Computed values

dissociation of adsorbed SiBrCl into adsorbed SiBr and adsorbed Cl on the Si-terminated (021) surface of C49-TiSi₂ (indexed with a < c < b) by harmonic transition-state theory on rev-vdW-DF2 (remark: this method missed its lab check on barriers) => log10 of the forward rate constant in s⁻¹ (200 °C) 8.1, log10 of the forward rate constant in s⁻¹ (300 °C) 8.8, log10 of the forward rate constant in s⁻¹ (400 °C) 9.4, log10 of the backward rate constant in s⁻¹ (300 °C, per site at unit coverages) 2.5
reaction Ni(C₂H₅)Cl* + H* → NiCl* + C₂H₆* on the Al/Ni-terminated NiAl(110) surface by rev-vdW-DF2 (remark: the saddle is only one stage's, and another may be higher; DFT didn't follow the whole path) => Ni-C distance in the transition state (breaking bond) 2.02 Å, C-H distance in the transition state (forming bond) 1.61 Å, magnitude of the transition state's imaginary frequency (rigid slab) 510 cm-1, net Bader charge on the adsorbate in the transition state -0.77 e, zero-point correction to the forward barrier 0.03 eV
pristine W(110), reaction MoO2Cl2 → MoOCl2* + O* at a full inhibitor layer of acetylacetone (enol) (bound by Hacac → C5H7O2* + ½ H2; 2.7 per nm²), slab cell with a surface area of 1.48 nm² by r2SCAN+rVV10 (remark: not checked against measurements) => reaction energy (from the separated reactants to the adsorbed products) -3.41 eV
wurtzite AlN alloyed with Be and Sn at 4.17% and 4.17% of the cation sites, respectively, fully relaxed Al₄₄Be₂Sn₂N₄₈ supercell, one special quasi-random structure by HSE06 (remark: the same calculation in r2SCAN+rVV10 missed its lab check) => optical permittivity perpendicular to c 4.24, optical permittivity along c 4.43
Pd–Pt pair (neutral atoms, isolated), lowest-energy state found, with respect to the isolated atoms by scalar-relativistic MP2 (remark: not checked against measurements) => interaction energy (0.4 Å apart) 8028.6 eV, interaction energy (1 Å apart) 265.3 eV
originally adsorbate-free Si(111) in the (2×2) adatom/rest-atom reconstruction, with 5.2 H nm⁻² added by adsorption, A = 1.53 nm² per surface cell by r2SCAN+rVV10 (remark: a rebuilt layer, which a real surface needn't reach) => mean Bader charge before the modification (surface Si bonded to 1 H of the added atoms) 0.02 e, mean Bader charge after the modification (surface Si bonded to 1 H of the added atoms) 0.70 e, mean length of the intact back bonds to Si before the modification (surface Si bonded to 1 H of the added atoms) 2.389 Å, mean length of the intact back bonds to Si after the modification (surface Si bonded to 1 H of the added atoms) 2.367 Å
bare TiSi₂(001) (C54 phase) vs OH-terminated amorphous HfO₂ (6.7 groups/nm²), initial uptake of MoO2Cl2 after the inhibitor butanal (100 Pa; a full layer wherever it stays), gas-phase precursor at a pressure of 10 Pa by transition-state theory on optB88-vdW//r2SCAN+rVV10 (no better than guessing on published processes) (remark: r2SCAN+rVV10 missed its lab check on sticking probabilities; first steps on ideal surfaces, not a film's selectivity; one patch of a glass that a learned potential made; the slab has a lower form; this approach missed its lab check on selectivity; uptake on HfO2 is rough) => log10 of the uptake rate on TiSi2(001) over that on HfO2 (250 °C) 0.0
Si substituting for W at the coincidence interface of tetragonal WSi₂(110) with Ti-terminated TiN(111), antisite areal density 1/0.71 nm⁻², 4:9 coincidence-site supercell, twisted by 0.2°, with 1.2% and 0.4% strain on TiN by r²SCAN (remark: this method missed its lab check; an idealized interface, with no sites tried inside the TiN; the conductor would break within itself first) => Rice-Wang change in the work of separation per antisite atom (negative if embrittling) (antisite atom on the TiN fracture surface) -0.63 eV, change in the work of separation per area (antisite atom on the TiN fracture surface) -0.14 J/m²
adsorbed MoONCl₃ on β-phase Mo₂N(001) with a mixed Mo–N termination by optB88-vdW//rev-vdW-DF2 (remark: the same calculation in rev-vdW-DF2 missed its lab check; some starts fell apart, so it may be short-lived) => formation energy (against Mo(s), HCl(g), NH3(g), H2O(g) and H2(g)) -5.56 eV
bare TiN(100), reaction Si(nBu)(OH)3 → Si(nBu)(OH)2* + OH* (Si(nBu)(OH)3 = butyltrihydroxysilane), 1.16 nm² cell by rev-vdW-DF2//r2SCAN+rVV10 (remark: r2SCAN+rVV10 missed its lab check on barriers) => activation barrier (from the adsorbed state) 0.67 eV, transition-state energy (relative to the separated reactants) -1.09 eV
interstitial C at the Σ9 (221)[1-10] symmetric tilt grain boundary in fluorite CoSi2, 1.27 nm² per solute atom by RPBE (remark: not checked against measurements) => Rice-Wang change in the work of separation per solute atom (negative if embrittling) (solute at its most stable site on either fracture surface) -0.84 eV
monoclinic (P21/c) Hf0.5Zr0.5O2 with Lu on 12.5% of the cation sites and Ta on 12.5% of the cation sites, stress-free, one quasi-random Hf12Zr12Lu4Ta4O64 cell by LDA (remark: not checked against measurements) => mean optical permittivity 5.20